{"compound": "CaIn3", "space_group": "Pm-3m", "method": "r²SCAN", "share of sunlight that a flat surface absorbs [%]": 17, "plasmonic quality −ε1/ε2 at 633 nm": 1.81, "reflectance at 633 nm [%]": 84, "transmittance of daylight through a film 10 nm thick [%]": 23, "contrast of the reflectance between polarisations at 633 nm [points]": 0}
{"compound": "CaPt6B4", "space_group": "P-3m1", "method": "r²SCAN+rVV10", "share of sunlight that a flat surface absorbs [%]": 47, "plasmonic quality −ε1/ε2 at 633 nm": 0.39, "reflectance at 633 nm [%]": 52, "contrast of the reflectance between polarisations at 633 nm [points]": 36}
{"compound": "BaPdBi2", "space_group": "P4/nmm", "method": "r²SCAN+rVV10", "share of sunlight that a flat surface absorbs [%]": 43, "plasmonic quality −ε1/ε2 at 633 nm": 0.36, "reflectance at 633 nm [%]": 50}
{"compound": "Pd2AuTe3Se3", "space_group": "P31m", "method": "r²SCAN+rVV10", "share of sunlight that a flat surface absorbs [%]": 23, "plasmonic quality −ε1/ε2 at 633 nm": 1.15, "reflectance at 633 nm [%]": 79, "transmittance of daylight through a film 10 nm thick [%]": 20, "contrast of the reflectance between polarisations at 633 nm [points]": 4, "mean ε2 of the transitions between bands from 800 to 2500 nm": 61.9}
{"compound": "SrAl4", "space_group": "I4/mmm", "method": "r²SCAN", "share of sunlight that a flat surface absorbs [%]": 40, "plasmonic quality −ε1/ε2 at 532 nm": 0.00, "reflectance at 532 nm [%]": 60, "transmittance of daylight through a film 10 nm thick [%]": 13, "contrast of the reflectance between polarisations at 532 nm [points]": 0}
{"compound": "BaAl4", "space_group": "I4/mmm", "method": "r²SCAN", "share of sunlight that a flat surface absorbs [%]": 40, "plasmonic quality −ε1/ε2 at 555 nm": 0.00, "reflectance at 555 nm [%]": 60, "transmittance of daylight through a film 10 nm thick [%]": 13, "contrast of the reflectance between polarisations at 555 nm [points]": 2}
{"compound": "SrPt2P", "space_group": "P6_222", "method": "r²SCAN", "share of sunlight that a flat surface absorbs [%]": 51, "plasmonic quality −ε1/ε2 at 532 nm": 0.00, "reflectance at 532 nm [%]": 45, "transmittance of daylight through a film 10 nm thick [%]": 29, "contrast of the reflectance between polarisations at 532 nm [points]": 6}
{"compound": "RaNi2As2", "space_group": "I4/mmm", "method": "r²SCAN", "share of sunlight that a flat surface absorbs [%]": 50, "transmittance of daylight through a film 200 nm thick [%]": 0.0}